With DFT (LDA), we obtain for TiCl2 (titanium chloride) [P-3m1] a calculated electronic band gap of 0.00 eV.
With DFT-r2SCAN, we obtain for vacancy-ordered double perovskite Cl6Rb2Ti [Fm-3m] a calculated electronic band gap of 2.48 eV.